formula & symmetry & method & volume-normalized absorption cross section of a small nanosphere in water (400–700 nm) [μm²/μm³] & volume-normalized absorption cross section of a small nanosphere in water (700–1350 nm) [μm²/μm³] \\
\hline
BaSrPtAg & F-43m & r2SCAN meta-GGA & 19 & 11 \\
CaYAuGa & P4mm & r2SCAN meta-GGA & 25 & 4.8 \\